When CaAgO2 in P4/mmm is calculated with TPSS, the ΔE_f is -1.56 eV atom⁻¹.
When orthorhombic AgAuTa2 in Pmma is calculated with PET-OMAD-S (machine-learned potential), the ΔE_f is 0.05 eV atom⁻¹.